DFT results

compound, space group, case, functional, result
C15b Laves phase Cu4MgSn, -, +0.75% uniaxial strain along [110], GGA-PBE, E_strain 0.310 meV/atom; uniaxial stress σ (positive in tension) 1.001 GPa
Co6HfSi6Zr2, C2/m, +1.5% uniaxial strain along [100], PET-OMat-S (machine-learned potential), E_strain 2.211 meV/atom; uniaxial stress σ (positive in tension) 3.413 GPa
LaBiAl2O6, R32, +0.75% biaxial strain in the (0001) plane, PET-OMAD-S (machine-learned potential), E_strain 1.633 meV/atom; mean in-plane stress (negative in compression) 3.185 GPa
O5TiW, Pmn21, -1% biaxial strain in the (010) plane, GGA-PBE, E_strain 3.006 meV/atom; mean in-plane stress (negative in compression) -3.597 GPa
wurtzite AlN, P63mc, "+2% biaxial strain in the (0001) plane, other dimensions held", GGA-PBE, E_strain 12.58 meV/atom; mean in-plane stress (negative in compression) 9.155 GPa
zincite (OZn), -, -2% uniaxial strain along [11-20], PET-MAD-S 1.6 (machine-learned potential), E_strain 1.868 meV/atom; uniaxial stress σ (positive in tension) -2.450 GPa
RuCoNi, P21/m, +0.5% biaxial strain in the (100) plane, CHGNet 0.3.0 (machine-learned potential), E_strain 0.386 meV/atom; mean in-plane stress (negative in compression) 1.052 GPa
Mo4SSe3Te4, P3m1, +1.6% biaxial strain in the (0001) plane, DFT-LDA, E_strain 6.811 meV/atom; mean in-plane stress (negative in compression) 3.019 GPa